formula  space group  case  theory  remark  result
gas-phase dissociative ionization e⁻ + NiMe2(cod) → NiMe2 + cod⁺ + 2 e⁻  -  cod: 1,5-cyclooctadiene  B2GP-PLYP-D3(BJ)//ωB97X-D3(BJ)  not checked against measurements; a ground state's spin is unsure  reaction threshold energy from thermochemistry at 0 K 10.93 eV
perovskite SrZrO3 with 1 Ga and 1 Ta both substituting for Zr per 8 formula units  -  lowest arrangement found, stress-free, space group P-1, pseudocubic axes a ≤ b ≤ c, single domain at 0 K and fixed strain  r²SCAN+rVV10 with PBEsol's Born charges and ε∞  not checked against measurements  secant permittivity along c between ±1 MV/cm 42.7; induced polarisation along the c axis at 1 MV/cm 3.69 μC/cm²; Wst (1 MV/cm, E ∥ c) 1.76 J/cm³
gaseous AlH2(NCO)  -  name: dihydrido(isocyanato)aluminium  binary-encounter-Bethe (BEB) theory on G0W0 levels//ωB97X-D3(BJ)  not checked against measurements  ionization rate constant Kiz for Maxwellian electrons at Te = 2 eV 1.3e-16 m³/s; ionization rate constant Kiz for Maxwellian electrons at Te = 3 eV 1.3e-15 m³/s; ionization rate constant Kiz for Maxwellian electrons at Te = 5 eV 9.5e-15 m³/s; ionization rate constant Kiz for Maxwellian electrons at Te = 10 eV 5.4e-14 m³/s
Ga-Zn-O in the amorphous phase (Ga:Zn at. ratio 1:1)  -  O atom (bonded to 2 Ga and 1 Zn at 1.81 to 1.93 Å), defect-free, quenched sample 5  HSE06 on r²SCAN geometries  such values missed their lab check; a learned potential made the glass  C_Q(¹⁷O) 5.69 MHz
W at the coincidence interface of Cu(111) with N-terminated TiN(111)  -  one solute atom per 0.66 nm², matched at 4:3 surface cells, rotated by 30°, TiN strained by -2.4% and -2.4%  r²SCAN  this method missed its lab check; an idealized interface, with no sites tried inside the TiN; the two sides sheared, so it depends on the coverage  Rice-Wang ΔW_sep per solute, solute retained on the cleaved TiN surface (< 0 embrittling) -1.02 eV; change in work of separation per unit area, solute on the TiN fracture surface -0.25 J m⁻²
Pca2₁ ZrO2 with 3.12% Zn on cation sites, compensated by vacancies on 1.56% of O sites  -  (001) film at +2% biaxial strain, one quasi-random Zr31ZnO63 cell, single domain, axis 1 the long one and 3 along the polarization as counted from fluorite  GGA-PBEsol  not checked against measurements  elastic tensor component C11 239 GPa; elastic tensor component C22 335 GPa; elastic tensor component C33 330 GPa; elastic tensor component C23 106 GPa; elastic tensor component C13 75 GPa; elastic tensor component C12 73 GPa
uncovered (0001) face of ruthenium  -  gain peak (mostly the symmetric C-H stretch of CH3 bonded to Si) in the infrared difference spectrum (after less before, reacting groups only, field normal to the surface, 20 cm-1 line width) of the step SiMe3* → SiMe2* + Me* (earlier: SiMe3(NMe2) dissociates at its bond to NMe2), 1.0 nm² cell  r²SCAN+rVV10  not checked against measurements; the product may have lower forms  increase in infrared intensity per cell (equivalent single line of the same height) 7.8 km/mol
t-HfO2 (P42/nmc) with 12.5% La on cation sites, compensating O vacancies on 3.12% of O sites, and the dopants clustered on neighbouring sites  -  stress-free, Hf28La4O62 cell  GGA-PBEsol  the same calculation in r2SCAN+rVV10 missed its lab check; the polar phase is strongly distorted; the tetragonal cell is distorted, and is tetragonal only on average  relative energy with respect to the ferroelectric Pca2_1 phase -17.1 meV per formula unit
freestanding (011)-oriented ZrO2 thin film 12 cation layers thick, cut from the ferroelectric orthorhombic Pca2_1 phase  -  polar axis c, bare  r²SCAN+rVV10  not checked against measurements; it may have no barrier to the lower form; only metastable; the k-mesh can miss a band edge  ionisation potential at the positive polar surface 3.95 eV; IP (P⁻ surface) 6.26 eV; EA of the positively polarized surface 1.97 eV; depth of the conduction band minimum below the vacuum level of the negative polar face 4.28 eV; calculated bandgap energy (counting any surface states) 2.0 eV
SiHI2* → SiI2* + H* on Si-terminated Mo3Si(110) with 11.8 Si/nm² preadsorbed  -  1.35 nm² cell  harmonic transition-state theory on r²SCAN+rVV10//rev-vdW-DF2  the same calculation in rev-vdW-DF2 missed its lab check on clean surfaces' barriers  log₁₀ of the forward rate constant kf (s⁻¹) at 200 °C 3.6; log₁₀ of the forward rate constant kf (s⁻¹) at 300 °C 5.2; log₁₀ of the forward rate constant kf (s⁻¹) at 400 °C 6.3
argutite (germanium(IV) oxide)  -  iron dopant on a germanium site, charge -1, spin 5/2, about D2h symmetry, nucleus: Ge with 6 O at 1.83 to 1.92 Å, 3.44 Å from the atom with the most spin, mean of 4 alike  r²SCAN on HSE06 geometries  -  CQ(⁷³Ge) 25.6 MHz; net spin within the atom's Voronoi cell 0.003 electrons
amorphous mixed oxide of indium, gallium and zinc in the atomic proportions 1:2:1  -  O atom (neighbours Ga at 1.82 Å (which has 4 O), Ga at 1.85 Å (4 O), In at 2.30 Å (4 O); 3.62 Å from the defect) at an O vacancy (charge 0; the missing O was bonded to 1 In and 3 Ga; nearest metals Ga at 1.4 Å, In at 2.0 Å, Ga at 2.3 Å, Ga at 2.6 Å and Ga at 3.5 Å), 1 eV broadening, energy scale calibrated to ZnO's measured peak  LAK with a full core hole on r²SCAN geometries  such values missed their lab check; a learned potential made the glass  O K-edge absorption onset at a cross section of 0.25 Mb 531.79 eV; centroid energy of the O K-edge absorption spectrum between 528 and 548 eV 538.58 eV; O K-edge XAS peak position (1st of 3 peaks) 533.2 eV; energy of the 2nd of 3 peaks in the O K-edge XANES 536.3 eV; energy position of peak 3 of 3 in the O K-edge absorption spectrum 539.3 eV
a Si dangling bond (backed by two Si and one O) with added H near the interface of Al-doped HfO2/SiO2 on Si(001)  -  0.6 Å into the Si from interface 1, the upper (001) face of Si against SiO2  HSE  one site in one model; a lower structure may be missing; this method missed its lab check  energy change on passivation, with atoms exchanged with H2 molecules and the Fermi level at the centre of the silicon band gap (negative if energy is released) -1.38 eV
zirconium(IV) silicate  I4_1/amd  yttrium dopant on a zirconium site, net spin 1 μB at charge 0 and 0 μB at charge -1  HISS  such values missed their lab check  energy of the effective phonon mode at charge 0, 1D configuration coordinate for the 0/-1 transition 35 meV; reorganization energy in charge state -1, from the optimized geometry of charge state 0 1.79 eV; Huang-Rhys parameter for charge state -1, from the relaxed geometry of charge state 0 41; energy of the effective phonon mode at charge -1, 1D configuration coordinate for the 0/-1 transition 40 meV; full width at half maximum of the emission band at 0 K for electron capture at charge 0 0.68 eV
gallium mononitride  -  beryllium dopant on a gallium site complexed with fluorine in an interstitial position, in its lowest form at each charge  DD-r²SCAN  not checked against measurements  acceptor level (0/-1) above Ev 1.69 eV; linear pressure coefficient of ε(0/-1) − E_VBM 8 meV/GPa; d(EC − ET)/dp, 0/-1 level 29 meV/GPa
In-Ga-O in the amorphous phase (In:Ga at. ratio 1:5)  -  O atom (of a hydroxyl; neighbours Ga at 1.90 Å (which has 4 O), Ga at 2.06 Å (5 O); H at 0.977 Å; 0.98 Å from the defect) at interstitial H (charge +1; as a hydroxyl; nearest metals Ga at 2.4 Å, Ga at 2.6 Å, Ga at 2.9 Å, Ga at 2.9 Å and In at 3.1 Å), 1 eV broadening, energy scale calibrated to ZnO's measured peak  LAK with a full core hole on r²SCAN geometries  such values missed their lab check; a learned potential made the glass; includes a lasting rearrangement of the glass  O K-edge absorption onset at a cross section of 0.25 Mb 534.31 eV; centroid energy of the O K-edge absorption spectrum between 528 and 548 eV 539.47 eV; O K-edge XAS peak position (only peak) 537.0 eV
a shorted capacitor of polar (Pca21) Hf0.5Zr0.5O2 (001) between O-ended IrO2(100) electrodes  -  8 cation planes thick, ordered alloy, rutile IrO2 strained to fit the film, abrupt single-domain model, polarization counted from cubic fluorite, with 1 O removed for each outermost cation at its top interface, polarized away from the top interface  PBEsol with a finer k-mesh on r²SCAN+rVV10 geometries  the same calculation in HSE06 missed its lab check; an electrode reconstructed  electron injection barrier at the electrode from which the polarization points away 2.03 eV; EC − EF at the interface that the polarisation points towards 1.15 eV; Schottky barrier for holes ΦBp (P away from the contact) 1.98 eV; hole barrier Φh at the interface with positive bound polarization charge 2.86 eV
Q³ α-cristobalite SiO2(101) surface (4.9 SiOH nm⁻²)  -  band of the antisymmetric Hf-N stretch of N bonded to two C and Hf (mixed with the rock of CH3 bonded to N; symmetric N-C stretch of CH3 bonded to N; one mode per cell) at the reacting site after the step Ge-O-H* + Hf(NMe2)4 → Ge-O-Hf(NMe2)3* + HNMe2 (earlier: GeCl4 binds at O-H and loses Cl as HCl, then H2O replaces the grafted group's Cl with OH, releasing HCl (three times)), 1.6 nm² cell  rev-vdW-DF2  not checked against measurements; the product may have lower forms  IIR per cell (E ⊥ surface) 1.7 km/mol
amorphous InGaZnO4 of low density (5.53 g/cm³)  -  O atom (bonded to 1 In and 2 Ga; 3.46 Å from the defect) at an O vacancy with one H 2.5 Å away (charge -1; as H on metal; the missing O was bonded to 4 In; the metals nearest to the vacant site are In at 1.9 Å, In at 2.0 Å, In at 2.5 Å, In at 2.7 Å and Ga at 3.6 Å)  LAK on r²SCAN geometries  such values missed their lab check; a learned potential made the glass; metals trap two of the electrons, and in HSE06 such forms are almost never as stable as charge +1; includes a lasting rearrangement of the glass  C_Q(¹⁷O) 5.38 MHz
amorphous mixed oxide of indium, gallium and zinc in the atomic proportions 3:1:1  -  Zn atom (bonded to 4 O; 2.72 Å from the defect) at an O vacancy holding two H (charge 0; as two H on metals; the missing O was bonded to 2 In and 1 Ga; nearest metals In at 1.8 Å, Ga at 2.0 Å, In at 2.9 Å, Zn at 3.1 Å and In at 3.3 Å)  r²SCAN  such values missed their lab check; a learned potential made the glass; includes a lasting rearrangement of the glass  ⁶⁷Zn quadrupolar coupling constant C_Q 18.8 MHz; asymmetry parameter η of the electric field gradient tensor 0.68
Al/1T-PtSe2 monolayer (single adatom)  -  -  GGA-PBEsol  the same calculation in r2SCAN+rVV10 missed its lab check on barriers  minimum activation energy for surface diffusion by hopping 0.363 eV
6-atom Sb cluster on the Ir(111) surface  -  lowest flat-lying form  r²SCAN+rVV10  the program warned about an electronic state  minimum Sb-Sb interatomic distance in the cluster 3.08 Å; shortest interatomic distance to Ir in the surface 2.53 Å; Σq_Bader over the cluster atoms 2.87 e; Hirshfeld net spin population N↑ − N↓ of the cluster 0.0 μ_B; energy to detach the cluster from the support with its shape held frozen (positive if bound) 20.86 eV
Ga-Zn-O in the amorphous phase (Ga:Zn at. ratio 1:5)  -  Zn atom (bonded to 4 O; 3.31 Å from the defect) at interstitial H (charge -1; as a hydroxyl; nearest metals Zn at 2.4 Å, Zn at 2.4 Å, Zn at 2.5 Å, Ga at 2.6 Å and Zn at 2.8 Å)  LAK on r²SCAN geometries  such values missed their lab check; a learned potential made the glass; metals trap two of the electrons, and in HSE06 such forms are almost never as stable as charge +1  ⁶⁷Zn quadrupolar coupling constant C_Q 19.0 MHz
W diffusion along the Σ9 (221)[1-10] STGB in fcc Rh  -  -  RPBE  the same calculation in r2SCAN missed its lab check  Q along [1-10] (formation + migration) 2.36 eV; Q along [11-4] (formation + migration) 2.45 eV; minimum activation energy over directions, referenced to bulk diffusion -1.54 eV; Qgb − Qv + E_seg (minimum over directions, E_seg < 0 for segregation) -1.69 eV
reaction AlH(CH3)2* → Al(CH3)2* + H* on Al-terminated RuAl(100) precovered with 1.9 dmbd per nm²  -  1.61 nm² cell, dmbd: 2,3-dimethylbutadiene  RPBE//rev-vdW-DF2  this method puts whole depositions too far uphill; the program warned about an electronic state  ΔE of reaction with adsorbates at infinite separation 0.51 eV
Si(100)-(2×1), with one H on each dimer atom  -  reaction Si-H* + Sb(NMe2)3 → Si-Sb(NMe2)2* + HNMe2 (ligand exchange on a hydrogen-ended surface), 1.18 nm² cell  r²SCAN+rVV10  -  difference in zero-point energy between the transition state and the adsorbed state -0.04 eV; ZPE correction to the transition state energy, referenced to the separated reactants -0.03 eV; ZPE(adsorbed state before reaction) − ZPE(separated reactants) 0.01 eV; ΔZPE of reaction (separated reactants → separated products) 0.09 eV
OH⁻-driven cleavage of the Si-O linkage of Si(OH)3-OH in water  -  2 further explicit waters, etchant at 1 mol/L, associative path  ωB97M-V/SMD//B3LYP-D4  this method missed its lab check  gas-phase ΔEel part of the activation Gibbs energy at 25 °C 47.3 kJ/mol; implicit solvation contribution to the free energy barrier at 25 °C 0.9 kJ/mol; ΔZPVE term in ΔG‡ (25 °C) -3.9 kJ/mol; thermal enthalpy contribution to ΔG‡ at 25 °C -1.3 kJ/mol; entropic contribution (−TΔS‡) to the Gibbs free energy of activation at 25 °C 2.8 kJ/mol
Si2N2O  Cmc21  C on N's site next to N on O's site, charge -1, spin 1/2, about C1 symmetry, nucleus: N with 3 Si at 1.72 to 1.73 Å, 2.87 Å from the atom with the most spin  r²SCAN on HSE06 geometries  -  ¹⁴N NQCC -2.13 MHz; net spin within the atom's Voronoi cell 0.022 electrons
VN  P-6m2  Si migration by the vacancy mechanism, on V's site, paired with a vacancy of V, rich limits set by the pure elements or spontaneous vacancies, ignoring other compounds  RPBE on r²SCAN geometries  the same calculation in r2SCAN missed its lab check; a structure wasn't relaxed in its final electronic state; diffusion in real samples may be far faster  Q with thermal equilibrium vacancies (V-rich limit) 5.92 eV; Q with thermal equilibrium vacancies (N-rich limit) 3.97 eV
an O vacancy with added 2 F near the interface of monoclinic HfO2(001) on amorphous SiO2  -  0.7 Å into the monoclinic HfO2 from interface 1  r²SCAN  one site in one model; includes a wider rearrangement of the stack; not checked against measurements  binding energy (positive if bound) relative to 2 separate atoms of interstitial F 3.4 Å into the monoclinic HfO2 (Fermi level at the VBM of monoclinic HfO2) 5.54 eV
bixbyite In2O3  Ia-3  Ag on In's site, charge -1, spin 1/2, on the In site with 6 O at a mean 2.19 Å, about C2 symmetry, nucleus: In with 6 O at 2.13 to 2.25 Å, 3.43 Å from the atom with the most spin, mean of 2 alike  DD-PBE0 on HSE06 geometries  the isotropic part lacks core polarization  isotropic part of the ¹¹⁵In hyperfine interaction -19.8 MHz; axial hyperfine parameter b for indium-115 (with A∥ = a + 2b) 0.28 MHz
Ni2Al3  P-3m1  Rh migration by the vacancy mechanism, on Al's site, paired with a vacancy of Al  r²SCAN  this method missed its lab check  activation energy of diffusion at a fixed vacancy concentration 1.01 eV